Calculated properties

cubic ceric oxide (CeO2) in No. 225, C1 (fluorite) structure, fully relaxed tensile deformation in the [100] direction
functional: PBEsol
remark: past the first instability in r2SCAN
true tensile stress at 22.5% strain: 55.3 GPa
true tensile stress at 25% strain: 59.5 GPa
true tensile stress at 27.5% strain: 63.3 GPa
true tensile stress at 30% strain: 66.6 GPa
true tensile stress at 32.5% strain: 69.4 GPa
true tensile stress at 35% strain: 71.6 GPa

bare Ta(110) surface, reaction N2H4 → NHNH2* + H* (dissociative adsorption), slab model with a 1.23 nm² lateral cell
functional: r²SCAN+rVV10
Bader charge on the reacting N atom in the transition state: -0.85 e
Bader charge on the reacting H atom in the transition state: 0.06 e

N on O's site near the interface of amorphous HfO2 on amorphous InGa3Zn2O8, 5.5 Å into the amorphous HfO2 from interface 1, at a site bonded to 4 Hf
functional: HSE06
remark: one site in one model; a metastable level; includes a wider rearrangement of the stack; this method missed its lab check; includes rebonding
vertical CTL (+3 → +2) referenced to the VBM of a-InGa3Zn2O8: 3.92 eV
E(q = +2, geometry of q = +3) − E(q = +2, relaxed geometry): 1.81 eV
vertical CTL (+2 → +3) referenced to the VBM of a-InGa3Zn2O8: 0.56 eV
E(q = +3, geometry of q = +2) − E(q = +3, relaxed geometry): 1.55 eV
ΔQ (+3/+2): 8.8 amu^½ Å

Ta2Si in I4/mcm, free-standing 0.65 nm diameter [110] nanowire, 18 atoms per repeat, as Ta12Si6
functional: r²SCAN
remark: this method missed its lab check on elements' work functions; magnetic here, unlike the bulk, perhaps spuriously; counted from a Fermi level inside its gap
work function Φ: 3.79 eV

aqueous Ge-H hydrolysis of the SiGe model cluster Ge(GeH3)(SiH3)2-H by H2O, in neat water with 3 additional explicit waters, direct route without adduct formation
functional: PBE0-D3(BJ)/SMD//B3LYP-D4
remark: this method missed its lab check
Gibbs free energy of the reactant complex relative to the separated reactants at 25 °C: 20.0 kJ mol⁻¹
Gibbs energy of the activated complex minus that of the isolated reactants at 25 °C (Ge–O formation and Ge–H rupture with transfer of hydrogen): 184.1 kJ mol⁻¹
Gibbs energy ΔG of the post-reactive complex relative to the reactants at infinite separation (25 °C): 32.9 kJ mol⁻¹

first intermediate in the aqueous cleavage of the Zr-O bond of Zr(OH)3-OZr(OH)3 (a cluster model of ZrO2) by HF with H3O⁺, 3 further explicit waters, etchant at 1 mol/L, its parts already together, a path on which the metal first binds the new group; at this point: with the bond whole and a new group other than water on the metal
functional: B3LYP-D4/C-PCM
zirconium–oxygen separation along the bond to the leaving group: 1.979 Å
zirconium–fluorine distance in the new bond: 2.004 Å
angle between the newly bound group and the leaving group at the reaction center: 103 degrees

otherwise clean 2×1-reconstructed Ge(001) with the first atom's dimer partner replaced by one Ga atom, reaction H* + H* → H2(g) (recombinative desorption) at neighbouring atoms of two dimers in one row (Ge-H and Ge-H), slab model with a 2.56 nm² lateral cell
functional: RPBE//r²SCAN+rVV10
remark: not checked against measurements
energy of reaction to the separated products: 0.66 eV
ΔEr to the adsorbed product state, prior to desorption: 0.81 eV

H substituting for one W atom at a depth of 3.1 Å in Si-terminated tetragonal WSi2(112), H in a side position in the vacancy, including vacancy formation
functional: rev-vdW-DF2
remark: this method missed its lab check on pure metals
E_sub(H_W), references ½ H2 gas and solid W: 2.77 eV
segregation energy ΔE_seg referenced to a like site 5.1 Å beneath the surface (negative values favour this site): -0.50 eV

trigonal Ni2Al3 in No. 164, free-standing (11-20) nanofilm (thickness 1.2 nm), thickness of 6 atomic planes
functional: r²SCAN
density of states at the Fermi level: 0.331 states/(eV atom)

reaction Ni(acac)2* → Ni(acac)* + acac* on Ni/Si-terminated NiSi(111) precovered with 2.6 Si per nm², 1.54 nm² cell, acac: acetylacetonate
functional: r²SCAN+rVV10//rev-vdW-DF2
remark: the same calculation in rev-vdW-DF2 missed its lab check on clean surfaces' barriers; DFT didn't follow the whole path; it binds differently on the clean surface; the clean surface's value is doubtful
change in transition-state energy from the clean surface, with both energies relative to the gas: 0.80 eV

Hf(NH)Cl2(a) → HfCl2(a) + NH(a), HfN(100), Hf/N termination
functional: r²SCAN+rVV10//rev-vdW-DF2
remark: this method puts whole depositions too far uphill
reaction energy with each species adsorbed separately: 1.47 eV

(101) surface of α-cristobalite SiO2 with 4.9 Q³ silanols/nm², band of the antisymmetric C-H stretch of CH3 bonded to C (6 modes per cell) at the reacting site after the step O-H* + Hf(OEt)4 → O-Hf(OEt)3* + EtOH, computational cell 1.6 nm² in area
functional: r²SCAN+rVV10
remark: such values missed their lab check in r2SCAN+rVV10; the product may have lower forms
intensity-weighted mean harmonic frequency: 3099 cm⁻¹
anharmonic wavenumber estimated from a Morse potential: 2970 cm⁻¹
harmonic wavenumber ν̃ of the deuterated analogue (D instead of H): 2296 cm⁻¹

a-InGaZnO (In:Ga:Zn = 4:1:1), O atom (bonded to 2 In and 1 Ga; 2.51 Å from the defect) at an O vacancy (charge +2; the missing O was bonded to 2 In and 1 Zn; nearest metals Zn at 1.9 Å, In at 1.9 Å, In at 2.3 Å, In at 3.1 Å and In at 3.2 Å)
functional: r²SCAN
remark: not checked against measurements; a learned potential made the glass; without the cell's charged background, about 0.2 eV higher per unit of positive charge; with the core hole its sign may differ
initial-state contribution to the O 1s binding energy shift from the average over O atoms in the defect-free film: 0.00 eV
initial-state chemical shift of the O 1s XPS binding energy from the same atom's defect-free value: 0.17 eV

bare Mo(110), C atom (bonded to H and 2 C, and to 2 Mo of the surface; one of 2 alike) of intact adsorbed RuCp2, coverage 0.89 per nm²
functional: r²SCAN ΔSCF on r²SCAN+rVV10 geometries
remark: its lab check passed, but had no case like this; partly dissociated, with a bond stretched by over 18%
EB(C 1s) (EF = 0, calibrated to one experimental line): 284.11 eV

interstitial Na in amorphous Ti42Si8N50, atom relaxed after insertion at the largest voids, unweighted mean over sites
functional: RPBE on r²SCAN geometries
remark: not checked against measurements; a learned potential made the glass
solution energy with respect to elemental bulk Na: 0.04 eV

rhombohedral IGZO (ZnInGaO4) in No. 160, substitutional Er impurity at the Ga site (Er_{Ga})
functional: HSE06
remark: this charge state isn't settled
nearest-neighbour Er–O distance, charge state +2: 2.09 Å
Er displacement from the ideal lattice site, charge state +2: 0.18 Å

a-InGaZnO (In:Ga:Zn = 2:1:3), O atom (bonded to 2 In and 2 Zn; 3.22 Å from the defect) at an O vacancy (charge +2; the missing O was bonded to 3 In and 1 Zn; nearest metals In at 2.3 Å, In at 2.3 Å, In at 2.4 Å, Zn at 2.8 Å and Zn at 3.3 Å)
functional: r²SCAN
remark: such values missed their lab check; a learned potential made the glass; the sign means little, as η is near 1
NQCC C_Q for ¹⁷O: 1.16 MHz
electric-field-gradient (EFG) asymmetry η: 0.97

gas-phase reaction Ru(C2H5)Cp(CO)2 + C6H5OH → Ru(OC6H5)Cp(CO)2 + C2H6, second reactant: a molecular model of a phenolic hydroxyl; surface modeled: an oxidised carbon mask, or a resist
functional: ωB97X-D3(BJ)
Ru-O distance (new bond, first product): 2.04 Å
Ru–O Mayer bond order in the first product (new bond): 0.64
Hirshfeld partial charge on the Ru atom of the first product: 0.39 e
H-C bond length in the second product (bond formed by the reaction): 1.10 Å
Mayer bond order (MBO) of the newly formed H–C bond in the second product: 0.98

the aqueous cleavage of the Si-O bond of SiH2(GeH3)-OH (a cluster model of SiGe) by H3PO4, 3 further explicit waters, etchant at 1 mol/L, direct path with no adduct
functional: ωB97M-V/C-PCM//B3LYP-D4
remark: this method missed its lab check; the change with temperature is unreliable
log10(k_Eyring/s⁻¹) per bond at 80 °C with 1 mol/L etchant: -0.6
log10(k_Eyring/s⁻¹) per bond at 160 °C with 1 mol/L etchant: 0.1

Si(100)-(2×1), with one Cl on each dimer atom, F atom (bonded to Si of the surface; 2.0 Å below the adsorbate-free surface's top heavy atom) of reacted SF4 (split into F2S (with no bond to the surface) and 2 × F (on Si)), coverage 0.85 per nm²
functional: PBEsol ΔSCF on r²SCAN+rVV10 geometries
remark: not checked against measurements; other products may be lower
F 1s CLS relative to gas-phase SF4 (F bonded to S, averaged over 4 atoms): -2.88 eV

a-InGaZnO (In:Ga:Zn = 3:2:1), H atom (of a hydroxyl; nearest O at 1.008 and 1.63 Å; its O has Ga at 1.99 Å (which has 5 O), In at 2.25 Å (6 O), In at 2.28 Å (6 O)) at interstitial H (charge +1; as a hydroxyl; nearest metals In at 2.6 Å, In at 2.6 Å, Ga at 2.6 Å, Ga at 2.7 Å and In at 3.0 Å)
functional: r²SCAN
remark: such values missed their lab check, which had only other elements; a learned potential made the glass
C_Q(²H): 0.179 MHz
electric-field-gradient (EFG) asymmetry η: 0.07

N vacancy plus F close to the interface between SiO2 and the (1-100) face of GaN, 0.5 angstroms inside the GaN from interface 1
functional: HISS
remark: one site in one model; the defect moves or rebonds away from this site; includes a wider rearrangement of the stack; not checked against measurements
final-minus-initial energy of the passivation reaction, exchanging atoms with molecular F2, at EF = Ev + Eg/2 of GaN: -3.42 eV
energy of passivation by HF with release of 1/2 H2 (exothermic if negative), Fermi level at mid-gap of GaN: -0.38 eV

ordered Hf0.5Zr0.5O2 in No. 7, vacancy–La defect pair (V_{O}–La_{Zr}), polar orthorhombic phase, alternating Hf/Zr (001) layers, charge state -3, O site coordinated by 2 Zr (2.04–2.16 Å) and 1 Hf (2.13 Å)
functional: r²SCAN
remark: such values missed their lab check
defect-induced change in the 1s binding energy of one oxygen atom 3.1 Å from the center of the defect (initial-state model, relative to the perfect crystal): -0.72 eV
defect-induced change in the 1s binding energy of one oxygen atom 3.3 Å from the center of the defect (initial-state model, relative to the perfect crystal): -0.50 eV
defect-induced change in the 1s binding energy of one oxygen atom 3.4 Å from the center of the defect (initial-state model, relative to the perfect crystal): -0.60 eV
defect-induced change in the 1s binding energy of one oxygen atom 3.5 Å from the center of the defect (initial-state model, relative to the perfect crystal): -0.28 eV
defect-induced change in the 1s binding energy of one oxygen atom 3.6 Å from the center of the defect (initial-state model, relative to the perfect crystal): -0.33 eV

encounter complex in the gas-phase protolytic reaction of SnClF with HF yielding SnF2 and HCl, spin multiplicity 1
functional: ωB97M-V//ωB97X-D3(BJ)
remark: not checked against measurements
enthalpy minus the summed enthalpies of the isolated reactants, all at 298 K: -36.6 kJ mol⁻¹